[PBEsol] Ge₂Si (001) (space group No. 15), film thickness: 9.7 Å, termination: H: EA = 3.7 eV
[r2SCAN] Si3H, sheet: EA = 3.6 eV